Computed values

* C11H24Cl6In2Te2 [P-1]: rVV10 hole effective mass (harmonic mean over directions) 3.149 m_0
* Li8Sn [I4/mmm, tetragonal]: PET-OMat-S (machine-learned potential) G_VRH 7.90 GPa, Hill-averaged Young's modulus 20.85 GPa, c11 43.68 GPa, c12 0.92 GPa, c13 9.88 GPa, c33 45.07 GPa
* ZrNbFe2P2 [Pmn21, orthorhombic], +1.5% shear strain between [001] and [010]: mTASK (remark: doubtful: the average over energy may be far from the value at the Fermi level itself, and can even change the other way) average DOS within approximately ±0.4 eV of the Fermi level 0.531 states/eV per atom
* ordered In0.5Al0.5Sb [P-4m2, tetragonal], at 2 GPa: r²SCAN hole effective mass (harmonic mean over directions) 0.144 m_0
* 1T'-TaTe2, at 4.5 GPa: BEEF-vdW average DOS within approximately ±0.2 eV of the Fermi level 0.358 states/eV per atom
* La3TiO4Cl5 [Pnma], -3% biaxial strain in the (100) plane: HSE06 largest La–ligand distance in the first coordination shell 2.270 Å, out-of-plane strain normal to (100) 3.448 %
* Pt4FeZn3 [I4/mmm, tetragonal]: PBEsol ΔEf -0.45 eV/atom
* RePtS3Se [P3m1, trigonal]: r²SCAN average DOS within approximately ±0.2 eV of the Fermi level 0.418 states/eV per atom, degree of spin polarisation around EF 82.88 %, maximum local spin moment 0.729 μB